Calculated properties

* B₁₅C₆₁H₂₄ glass (at.%, density 2.814 g/cm³): r2SCAN+rVV10 (remark: a learned potential made the glass; the glass is under strong stress; this method failed its lab check; its conductivities tend to be low) diffuson thermal conductivity (Allen-Feldman) at room temperature 1.94 W/(m·K), thermal diffusivity (300 K) 0.893 mm²/s
* (In₂O₃)₀.₇₃₉(SnO₂)₀.₂₆₁ glass: r2SCAN+rVV10 (remark: a learned potential made the glass) harmonic cV at 500 K 0.416 J g⁻¹ K⁻¹, harmonic cV at 600 K 0.428 J g⁻¹ K⁻¹
* (Nb₂O₅)₀.₄₃₉(TiO₂)₀.₅₆₁ glass: r2SCAN+rVV10 (remark: a learned potential made the glass; this method failed its lab check; its conductivities tend to be low) Allen–Feldman thermal conductivity κAF at T = 600 K 1.07 W/(m·K)
* Ge₂₈As₂₂Te₁₄Se₃₆ glass: r2SCAN with HSE06's shift (remark: a learned potential made the glass) refractive index at 1550 nm 3.244
* (SiO₂)₀.₅₈₂(Na₂O)₀.₂₂₇(Al₂O₃)₀.₁₉₁ glass: r2SCAN+rVV10 (remark: a learned potential made the glass) harmonic cV at 100 K 0.335 J g⁻¹ K⁻¹, harmonic cV at 150 K 0.496 J g⁻¹ K⁻¹, harmonic cV at 200 K 0.625 J g⁻¹ K⁻¹, harmonic cV at 250 K 0.729 J g⁻¹ K⁻¹, harmonic cV at room temperature 0.813 J g⁻¹ K⁻¹, harmonic cV at 400 K 0.937 J g⁻¹ K⁻¹
* amorphous Ge17In6Ga5Te72: r2SCAN with HSE06's shift (remark: a learned potential made the glass) refractive index at 1550 nm 4.197
* (Ta₂O₅)₀.₈₁₈(TiO₂)₀.₁₈₂ glass: r2SCAN+rVV10 (remark: a learned potential made the glass; this method failed its lab check; its conductivities tend to be low) diffuson thermal conductivity (Allen-Feldman) at room temperature 0.674 W/(m·K), thermal diffusivity (300 K) 0.306 mm²/s
* Hf₁₆.₆₇Si₁₆.₆₇O₆₆.₆₇ glass (at.%), arsenic substituting for hafnium, mean over sites: r2SCAN (remark: the same calculation in HSE06 failed its lab check; a learned potential made the glass) transition level ε(+/0) measured from the VBM 1.86 eV, transition level ε(0/-) measured from the VBM 1.07 eV, transition level ε(+/-) measured from the VBM 1.46 eV
* amorphous Al62Zr24Mg14 oxide: r2SCAN+rVV10 (remark: a learned potential made the glass) harmonic cV at 500 K 0.812 J g⁻¹ K⁻¹, harmonic cV at 600 K 0.850 J g⁻¹ K⁻¹
* amorphous Zr47Al31Hf11Y11 oxide: r2SCAN+rVV10 (remark: a learned potential made the glass; this method failed its lab check; its conductivities tend to be low) Allen–Feldman thermal conductivity κAF at T = 600 K 1.16 W/(m·K)
* In₁₂Se₈₈ glass: r2SCAN+rVV10 (remark: a learned potential made the glass) mass density ρm 4.56 g/cc
* Si₆₀H₄₀ glass (density 2.170 g/cm³): r2SCAN+rVV10 (remark: a learned potential made the glass; this method failed its lab check; its conductivities tend to be low) Allen–Feldman thermal conductivity κAF at T = 600 K 0.656 W/(m·K)